DFT results

## amorphous Ga-Zn oxide (Ga:Zn = 1:1), Ga atom (neighbours O at 1.77, 1.82 and 1.88 Å; H at 1.60 Å; nearest metal Zn at 2.93 Å; 1.59 Å from the defect) at an O vacancy holding one H (charge +1; as H on metal; the missing O was bonded to 2 Ga and 1 Zn; nearest metals Ga at 1.6 Å, Ga at 2.0 Å, Zn at 2.5 Å, Zn at 3.1 Å and Zn at 3.3 Å)
DFT (r2SCAN) results
remark: not checked against measurements; a learned potential made the glass; without the cell's charged background, about 0.2 eV higher per unit of positive charge; with the core hole its sign may differ
Ga 1s binding energy shift without final-state effects, relative to the Ga average in the defect-free film: 0.42 eV
defect-induced initial-state shift in the Ga 1s binding energy of the same atom: 0.90 eV

## F-Ge(111) surface with each top Ge atom singly terminated, etch step H(g) → H (on the site's neighbour Ge), with the surface's Ge-Ge parted (the first reaction of H• near the Ge-Ge back bond of (*Ge)3GeF), 1.25 nm² cell
HSE06-D3(BJ)//r2SCAN+rVV10 results
remark: a state is metallic, and so sensitive to the k-mesh; its electronic state is in doubt; its k-points omit Γ, so the gap may be too wide
calculated thin-slab band gap including surface states with the products adsorbed: 0.00 eV

## corundum (Al2O3), C-Y pair (C_O–Y_Al), charge +3, spin 1/2, about C1 symmetry, nucleus: O with 4 Al at 1.84 to 2.00 Å, 2.57 Å from the atom with the most spin
hybrid DFT (HSE06) results
smallest-magnitude principal value of the ¹⁷O hyperfine tensor: -3.82 MHz
intermediate-magnitude principal value of the ¹⁷O hyperfine tensor: -3.96 MHz
principal component of A(¹⁷O) with the largest absolute value: -20.4 MHz
A_iso^core(¹⁷O): 4.13 MHz

## a-InGaZnO (In:Ga:Zn = 4:1:1), 102 O atoms, defect-free, quenched sample 5
DFT (r2SCAN) results
remark: not checked against measurements; a learned potential made the glass
mean O 1s core-level binding-energy shift in the initial-state approximation for the 17 sites bonded to 4 In, with respect to the mean of all O sites: 0.07 eV
initial-state O 1s core-level shift (CLS) averaged over the 4 sites bonded to 1 In, 1 Ga and 1 Zn and referenced to the mean binding energy of all O sites: -0.14 eV

## cubic diamond (C), S-Si pair (S_C–Si_C), charge -1, spin 1/2, about Cs symmetry, nucleus: S with 3 C at 1.72 to 1.97 Å and 1 Si at 1.93 Å, part of the defect, 1.97 Å from the atom with the most spin
DD-PBE0 on HSE06 geometries results
remark: the isotropic part lacks core polarization
A_iso(³³S): 147 MHz
³³S anisotropic hf interaction constant b (A_parallel = a_iso + 2b): 23.5 MHz

## gas-phase protolysis Rh(acac)(cod) + (CH3)2NNH2 → Rh(CH3N(CH3)NH)(cod) + Hacac, Hacac: acetylacetone (enol), acac: acetylacetonate, cod: 1,5-cyclooctadiene
ωB97X-D3(BJ) results
Rh-N bond length in the first product (bond formed by the reaction): 2.01 Å
Rh–N Mayer bond order in the first product (new bond): 1.10
Hirshfeld partial charge on the Rh atom of the first product: 0.27 e
newly formed H–O bond distance in product 2: 1.01 Å
Mayer bond order of the new H-O bond in the second product: 0.86

## parallel (P) GaSe-type AlS on HfS2, stacked AbC BccB from bottom to top, sites lettered from the bottom, anions in capitals, strained to a common lattice
r2SCAN+rVV10 results
remark: not checked against measurements
valence band edge vs. the vacuum level above the top surface (at 0.30 of the way along Γ→K): -6.303 eV
fraction of the VBM state localized on layer 1 from the bottom: 9 %
fraction of the VBM state localized on layer 2 from the bottom: 91 %
conduction band minimum at M relative to the top vacuum level: -5.141 eV
layer 1 character of the conduction-band minimum (bottom layer = 1): 100 %
layer 2 character of the conduction-band minimum (bottom layer = 1): 0.00 %

## alpha-cristobalite SiO2 (101) surface carrying 4.9 × 10¹⁴ single silanols/cm², band of the rock of CH3 bonded to Si (the highest in wavenumber of 3 such; 3 modes per cell) at the reacting site before the step O-SiMe3* + SiCl4 → O-SiCl3* + SiMe3Cl (earlier: SiMe3(NMe2) binds at O-H and loses NMe2 as HNMe2), 1.6 nm² cell
rev-vdW-DF2 results
remark: not checked against measurements
IR intensity per cell with the field normal to the surface: 24 km/mol

## hexafluorobutadiene adsorbed on amorphous HfO2 with 6.7 F per nm², coverage 0.84 per nm², intact
r2SCAN+rVV10 results
remark: one small patch, and a learned potential made the glass; the surface is metastable, as it has a lower form
deformation energy of the substrate: 0.15 eV
adsorbate strain energy (distortion/interaction analysis): 0.14 eV
interaction energy of adsorbate and substrate frozen in their adsorbed geometries: -1.25 eV
nonlocal dispersion component of E_ads: -0.42 eV

## MgCl2 (bulk) in R-3m, etch reaction MgCl2(s) + 2 Hacnac(g) → Mg(acnac)2(g) + 2 HCl(g) (acnac = 4-iminopent-2-en-2-olate)
RPBE//r2SCAN+rVV10 results
remark: only r2SCAN+rVV10 has a lab check's verdict
ΔE_rxn per atom removed (overall reaction): 1.28 eV

## the reaction Al(C2H5)2Br* → Al(C2H5)Br* + C2H5* on Al-terminated D023-ZrAl3(110)
r2SCAN+rVV10//rev-vdW-DF2 results
remark: this method puts whole depositions too far uphill
Δ_rE for separately adsorbed species: -0.02 eV

## WC in No. 187, freestanding NW (wire axis ∥ [0001], D = 1.59 nm), 54 atoms per repeat, as W27C27
DFT (r2SCAN) results
remark: magnetic here, unlike the bulk, perhaps spuriously
mean relative bond-length change Δd/d_0 on relaxing the ideal bulk-truncated structure: -1.3 %
maximum internuclear distance across the wire: 14.4 Å